First-principles data

K2Al2Sb2O7 (space group P-3m1) (at 300 K) was studied in r²SCAN, where its median lifetime of the phonons responsible for heat conduction along the hardest heat-flow direction equals 4.4 ps.